ωB97X-D3(BJ) run on gas-phase reaction Ru(C2H5)Cp(CO)2 + Si(OH)(OSiH3)3 → RuCp(OH)(CO)2 + Si(OSiH3)3(CH2CH3), second reactant: a molecular model of a lone silanol; surface modeled: silica finished: reacting Ru-C bond length in reactant 1 = 2.13 Å, BO_Mayer(Ru–C) of the reacting bond in reactant 1 = 0.91, net charge on the Ru atom in reactant 1 by Hirshfeld partitioning = 0.33 e, d(Si–O) of the reacting bond in the second reactant = 1.63 Å, Mayer bond order (MBO) of the reactive Si–O bond in the second reactant = 1.34, net atomic charge of the reacting Si in reactant 2 by Hirshfeld partitioning = 0.61 e
ωB97X-D3(BJ) run on transition state of the gas-phase ligand exchange Ru(EtCp)(dmpd) + AlH3 → RuH(dmpd) + AlH2(EtCp), singlet path, step 1 of 2; dmpd: 2,4-dimethylpentadienyl finished: scissile Ru–C bond distance = 2.17 Å, Mayer bond order for the ruthenium–carbon bond that undergoes cleavage in the reaction = 1.48, scissile Al–H bond distance = 1.60 Å, Mayer bond order for the aluminum–hydrogen bond that undergoes cleavage in the reaction = 0.77, Ru-H internuclear distance for the bond formed in going from reactants to products = 2.35 Å, MBO of the Ru–H bond that forms in the reaction = 0.17
ωB97X-D3(BJ) run on transition state of the gas-phase reaction RuCp2 + SiF(OSiH3)3 → RuCpF + Si(OSiH3)3(cyclo[CHCHCHCHCH]), singlet path, step 1 of 2; second reactant: a molecular model of a fluoride; surface modeled: silica finished: scissile Ru–C bond distance = 2.19 Å, Mayer bond order for the ruthenium–carbon bond that undergoes cleavage in the reaction = 1.96, scissile Si–F bond distance = 1.69 Å, Mayer bond order for the silicon–fluorine bond that undergoes cleavage in the reaction = 0.77, Ru-F internuclear distance for the bond formed in going from reactants to products = 2.37 Å, MBO of the Ru–F bond that forms in the reaction = 0.12
ωB97X-D3(BJ) run on gas-phase ligand exchange Ru(CH3)Cp(CO)2 + AlH3 → RuHCp(CO)2 + AlH2(CH3) finished: reacting Ru-C bond length in reactant 1 = 2.12 Å, BO_Mayer(Ru–C) of the reacting bond in reactant 1 = 0.94, net charge on the Ru atom in reactant 1 by Hirshfeld partitioning = 0.33 e, d(Al–H) of the reacting bond in the second reactant = 1.59 Å, Mayer bond order (MBO) of the reactive Al–H bond in the second reactant = 0.95, Hirshfeld atomic charge q(Al) in the second reactant = 0.49 e
ωB97X-D3(BJ) run on reactant complex of the gas-phase reaction Ru(C2H5)Cp(CO)2 + HOSiH2OSiH2OH → Ru(OSiH2OSiH2OH)Cp(CO)2 + C2H6, singlet; second reactant: a molecular model of a pair of neighbouring silanols; surface modeled: silica finished: scissile Ru–C bond distance = 2.14 Å, Mayer bond order for the ruthenium–carbon bond that undergoes cleavage in the reaction = 0.90, scissile H–O bond distance = 0.97 Å, Mayer bond order for the hydrogen–oxygen bond that undergoes cleavage in the reaction = 0.89, Ru-O internuclear distance for the bond formed in going from reactants to products = 3.78 Å, MBO of the Ru–O bond that forms in the reaction = 0.00
ωB97X-D3(BJ) run on product complex of the gas-phase reaction Ru(C2H5)Cp(CO)2 + SiCl(OSiH3)3 → RuCpCl(CO)2 + Si(OSiH3)3(CH2CH3), singlet; second reactant: a molecular model of a chloride; surface modeled: silica finished: scissile Ru–C bond distance = 4.58 Å, Mayer bond order for the ruthenium–carbon bond that undergoes cleavage in the reaction = 0.00, scissile Si–Cl bond distance = 4.06 Å, Mayer bond order for the silicon–chlorine bond that undergoes cleavage in the reaction = 0.00, Ru-Cl internuclear distance for the bond formed in going from reactants to products = 2.37 Å, MBO of the Ru–Cl bond that forms in the reaction = 0.82
ωB97X-D3(BJ) run on the transition state of the gas-phase reaction Ru(C2H5)Cp(CO)2 + Si(OH)(NH2)3 → Ru(OSi(NH2)3)Cp(CO)2 + C2H6, singlet path; second reactant: a molecular model of a silanol on nitride; surface modeled: silicon nitride finished: d(Ru–C) of the breaking bond = 2.35 Å, Mayer bond order (MBO) of the Ru–C bond being broken = 0.51, d(H–O) of the breaking bond = 1.35 Å, Mayer bond order (MBO) of the H–O bond being broken = 0.24, d(Ru–O) of the forming bond = 2.21 Å, Mayer bond order of the developing ruthenium–oxygen bond = 0.28
ωB97X-D3(BJ) run on the transition state of the gas-phase protolysis Ru(C2H5)Cp(CO)2 + CH3OH → Ru(CH3O)Cp(CO)2 + C2H6, singlet path finished: d(Ru–C) of the breaking bond = 2.36 Å, Mayer bond order (MBO) of the Ru–C bond being broken = 0.47, d(H–O) of the breaking bond = 1.37 Å, Mayer bond order (MBO) of the H–O bond being broken = 0.29, d(Ru–O) of the forming bond = 2.17 Å, Mayer bond order of the developing ruthenium–oxygen bond = 0.39
ωB97X-D3(BJ) run on reactant complex of the gas-phase reaction RuCp2 + C6H5OH → Ru(OC6H5)Cp + CpH, singlet; second reactant: a molecular model of a phenolic hydroxyl; surface modeled: an oxidised carbon mask, or a resist finished: scissile Ru–C bond distance = 2.16 Å, Mayer bond order for the ruthenium–carbon bond that undergoes cleavage in the reaction = 2.49, scissile H–O bond distance = 0.97 Å, Mayer bond order for the hydrogen–oxygen bond that undergoes cleavage in the reaction = 0.91, Ru-O internuclear distance for the bond formed in going from reactants to products = 3.58 Å, MBO of the Ru–O bond that forms in the reaction = 0.00
ωB97X-D3(BJ) run on gas-phase silylation RuCp2 + SiH4 → Ru(SiH3)Cp + CpH finished: reacting Ru-C bond length in reactant 1 = 2.17 Å, BO_Mayer(Ru–C) of the reacting bond in reactant 1 = 2.44, net charge on the Ru atom in reactant 1 by Hirshfeld partitioning = 0.30 e, d(H–Si) of the reacting bond in the second reactant = 1.48 Å, Mayer bond order (MBO) of the reactive H–Si bond in the second reactant = 0.96
ωB97X-D3(BJ) run on gas-phase protolysis RuCp2 + HCl → RuCpCl + CpH finished: reacting Ru-C bond length in reactant 1 = 2.17 Å, BO_Mayer(Ru–C) of the reacting bond in reactant 1 = 2.44, net charge on the Ru atom in reactant 1 by Hirshfeld partitioning = 0.30 e, d(H–Cl) of the reacting bond in the second reactant = 1.28 Å, Mayer bond order (MBO) of the reactive H–Cl bond in the second reactant = 0.99
ωB97X-D3(BJ) run on the gas-phase reaction RuCp2 + SiH(NH2)3 → RuHCp + Si(NH2)3(cyclo[CHCHCHCHCH]), second reactant: a molecular model of a hydride on nitride; surface modeled: silicon nitride finished: reacting Ru-C bond length in reactant 1 = 2.17 Å, BO_Mayer(Ru–C) of the reacting bond in reactant 1 = 2.44, net charge on the Ru atom in reactant 1 by Hirshfeld partitioning = 0.30 e, d(Si–H) of the reacting bond in the second reactant = 1.49 Å, Mayer bond order (MBO) of the reactive Si–H bond in the second reactant = 0.95, Hirshfeld atomic charge q(Si) in the second reactant = 0.42 e
ωB97X-D3(BJ) run on transition state of the gas-phase protolysis Ru(EtCp)(dmpd) + HCl → Ru(EtCp)Cl + Hdmpd, singlet path, step 1 of 2; Hdmpd: 2,4-dimethyl-1,3-pentadiene, dmpd: 2,4-dimethylpentadienyl finished: scissile Ru–C bond distance = 2.12 Å, Mayer bond order for the ruthenium–carbon bond that undergoes cleavage in the reaction = 2.73, scissile H–Cl bond distance = 1.83 Å, Mayer bond order for the hydrogen–chlorine bond that undergoes cleavage in the reaction = 0.38, Ru-Cl internuclear distance for the bond formed in going from reactants to products = 3.51 Å, MBO of the Ru–Cl bond that forms in the reaction = 0.10
ωB97X-D3(BJ) run on transition state of the gas-phase protolysis RuCp2 + HCOOH → Ru(HCOO)Cp + CpH, on the singlet potential energy surface finished: d(Ru–C) of the breaking bond = 2.19 Å, Mayer bond order (MBO) of the Ru–C bond being broken = 2.11, d(H–O) of the breaking bond = 1.83 Å, Mayer bond order (MBO) of the H–O bond being broken = 0.07, d(Ru–O) of the forming bond = 2.93 Å, Mayer bond order of the developing ruthenium–oxygen bond = 0.15
ωB97X-D3(BJ) run on gas-phase protolysis RuCp2 + N2H4 → Ru(NH2NH)Cp + CpH finished: reacting Ru-C bond length in reactant 1 = 2.17 Å, BO_Mayer(Ru–C) of the reacting bond in reactant 1 = 2.44, net charge on the Ru atom in reactant 1 by Hirshfeld partitioning = 0.30 e, d(H–N) of the reacting bond in the second reactant = 1.02 Å, Mayer bond order (MBO) of the reactive H–N bond in the second reactant = 0.99
ωB97X-D3(BJ) run on product complex of the gas-phase protolysis Ru(EtCp)(dmpd) + CH3OH → Ru(CH3O)(dmpd) + EtCpH, singlet; EtCpH: 1-ethylcyclopentadiene, dmpd: 2,4-dimethylpentadienyl finished: scissile Ru–C bond distance = 2.17 Å, Mayer bond order for the ruthenium–carbon bond that undergoes cleavage in the reaction = 2.12, scissile H–O bond distance = 2.03 Å, Mayer bond order for the hydrogen–oxygen bond that undergoes cleavage in the reaction = 0.00, Ru-O internuclear distance for the bond formed in going from reactants to products = 2.07 Å, MBO of the Ru–O bond that forms in the reaction = 0.62
ωB97X-D3(BJ) run on the transition state of the gas-phase ligand exchange RuCp2 + AlH3 → RuHCp + AlH2Cp, singlet path, step 1 of 2 finished: scissile Ru–C bond distance = 2.16 Å, Mayer bond order for the ruthenium–carbon bond that undergoes cleavage in the reaction = 1.65, scissile Al–H bond distance = 1.61 Å, Mayer bond order for the aluminum–hydrogen bond that undergoes cleavage in the reaction = 0.76, Ru-H internuclear distance for the bond formed in going from reactants to products = 2.21 Å, MBO of the Ru–H bond that forms in the reaction = 0.18
ωB97X-D3(BJ) run on gas-phase reaction Ru(C2H5)Cp(CO)2 + cyclo[OSiH2OSiH2OSiH2OSiH2] → Ru(OSiH2OSiH2OSiH2OSiH2CH2CH3)Cp(CO)2, second reactant: a molecular model of a siloxane ring of four Si; surface modeled: silica finished: separation in the product of the ruthenium and carbon atoms whose bond was cleaved = 5.84 Å, Mayer's bond order for the ruptured ruthenium-carbon bond in the reaction product = 0.00, interatomic distance R(Ru-O) of the newly created bond in the product = 2.07 Å, BO_Mayer(Ru–O) of the new bond in the product = 0.54, interatomic distance R(Si-C) of the newly created bond in the product = 1.87 Å, BO_Mayer(Si–C) of the new bond in the product = 1.07